DFT results

PBEsol run on Al1 O4 P1 (P2₁), (001) surface plane, 4.5 Å thin film finished: mean distance to the nearest neighbour = 1.578 Å, distance between the film's outermost nuclei = 2.392 Å, shortest distance between two atoms = 1.531 Å
PBE run on Hf4AuCu (C2/m), (100) surface, 5.7 Å film finished: mean distance to the nearest neighbour = 2.794 Å, distance between the film's outermost nuclei = 3.342 Å, shortest distance between two atoms = 2.780 Å
PBE run on corundum-type In₂O₃ (R3̄c), (0001) surface plane, 9.8 Å thin film finished: mean distance to the nearest neighbour = 2.099 Å, distance between the film's outermost nuclei = 7.562 Å, shortest distance between two atoms = 2.006 Å
PBE run on Au2 Pd1 (I4/mmm), (001) surface plane, 12.1 Å thin film finished: mean distance to the nearest neighbour = 2.829 Å, distance between the film's outermost nuclei = 9.755 Å, shortest distance between two atoms = 2.825 Å
PBEsol run on rutile HfO₂, (001) surface plane, 9.6 Å thin film finished: mean distance to the nearest neighbour = 1.967 Å, distance between the film's outermost nuclei = 8.105 Å, shortest distance between two atoms = 1.924 Å
PBEsol run on Bi1 In1 Ni2 (Pmn2₁), (100) surface plane, 6.0 Å thin film finished: mean distance to the nearest neighbour = 2.549 Å, distance between the film's outermost nuclei = 4.544 Å, shortest distance between two atoms = 2.466 Å
PBE run on Co1 Ge1 Ni1 Si1 (Pmc2₁), (010) surface plane, 17.8 Å thin film finished: mean distance to the nearest neighbour = 2.295 Å, distance between the film's outermost nuclei = 16.37 Å, shortest distance between two atoms = 2.240 Å
LDA run on Al2 Ga2 In1 P5 (Imm2), (100) surface plane, 3.9 Å thin film finished: mean distance to the nearest neighbour = 2.296 Å, distance between the film's outermost nuclei = 2.682 Å, shortest distance between two atoms = 2.264 Å
PBEsol run on InBi, (100) film, about 12 Å thick, with P for the outermost Bi finished: mean distance to the nearest neighbour = 2.800 Å, height between the outermost atoms = 9.241 Å, distance from a replaced site to the nearest atom of the rest of the film = 2.603 Å
PBE run on Hf4CN3 (C2/m), (010) surface, 4.8 Å film finished: mean distance to the nearest neighbour = 2.217 Å, distance between the film's outermost nuclei = 3.292 Å, shortest distance between two atoms = 2.199 Å
LDA run on Ba1 Ge2 Zr1 (Pmn2₁), (100) surface plane, 3.9 Å thin film finished: mean distance to the nearest neighbour = 2.711 Å, distance between the film's outermost nuclei = 2.706 Å, shortest distance between two atoms = 2.484 Å
PBE run on In2CN (R-3m), (11-20) surface, 8.4 Å film finished: mean distance to the nearest neighbour = 2.303 Å, distance between the film's outermost nuclei = 6.586 Å, shortest distance between two atoms = 2.222 Å
PBE+D3(BJ) run on Nb1 S1 Se1 (P6₃mc), 2D form, layer count 1 finished: mean distance to the nearest neighbour = 2.510 Å, height between the outermost atoms = 3.243 Å, lattice constant a = 3.371 Å
PBEsol run on fcc Cu, (110) surface plane, 6.3 Å thin film finished: mean distance to the nearest neighbour = 2.442 Å, distance between the film's outermost nuclei = 4.857 Å, shortest distance between two atoms = 2.429 Å
PBE run on Ba2Ge (Pnma), (010) surface, 10.9 Å film finished: mean distance to the nearest neighbour = 3.294 Å, distance between the film's outermost nuclei = 9.054 Å, shortest distance between two atoms = 3.248 Å
PBEsol run on AuCd, (11-20) film, about 8 Å thick, with Li for the outermost Cd finished: mean distance to the nearest neighbour = 2.775 Å, height between the outermost atoms = 6.141 Å, distance from a replaced site to the nearest atom of the rest of the film = 2.807 Å
PBE+D3(BJ) run on Pt2 Se3 Te1 (P3m1), 2D form, layer count 1 finished: mean distance to the nearest neighbour = 2.563 Å, height between the outermost atoms = 7.701 Å, lattice constant a = 3.817 Å
PBE run on In2GaSb3 (I-4m2), (100) surface, 6.9 Å film finished: mean distance to the nearest neighbour = 2.791 Å, distance between the film's outermost nuclei = 5.254 Å, shortest distance between two atoms = 2.695 Å
PBEsol run on L12 TiCo₃, (111) surface plane, 4.1 Å thin film finished: mean distance to the nearest neighbour = 2.398 Å, distance between the film's outermost nuclei = 2.139 Å, shortest distance between two atoms = 2.373 Å
PBEsol run on Ni1 Si1, (001)-cut slab, ca. 9 Å thick, outermost nickel exchanged for iron finished: mean distance to the nearest neighbour = 2.287 Å, height between the outermost atoms = 7.549 Å, distance from a replaced site to the nearest atom of the rest of the film = 2.229 Å
r2SCAN run on Cu2 Pt1 (I4/mmm), (100) surface plane, 6.9 Å thin film finished: mean distance to the nearest neighbour = 2.477 Å, distance between the film's outermost nuclei = 5.508 Å, shortest distance between two atoms = 2.386 Å
PBEsol run on Cr1 N2 Ti1 (P4/mmm), (110) surface plane, 6.2 Å thin film finished: mean distance to the nearest neighbour = 2.041 Å, distance between the film's outermost nuclei = 4.264 Å, shortest distance between two atoms = 1.967 Å
PBE run on Zr2Ti2VN5 (Immm), (010) surface, 8.8 Å film (remark: not the ground state) finished: mean distance to the nearest neighbour = 2.112 Å, distance between the film's outermost nuclei = 7.005 Å, shortest distance between two atoms = 2.021 Å
PBEsol run on face-centered cubic Pd, (110) surface plane, 6.9 Å thin film finished: mean distance to the nearest neighbour = 2.662 Å, distance between the film's outermost nuclei = 5.302 Å, shortest distance between two atoms = 2.651 Å